Simulation summary

Q: What does DFT (r2SCAN) give for intermetallic Ti5Nb (Amm2, No. 38)?
A: The V/N is 17 Å^3/atom.

Task: estimate the PET-OMat-S (machine-learned potential) result for Hg6S5Se (P31m, No. 157).
Answer: V/N 28 Å^3/atom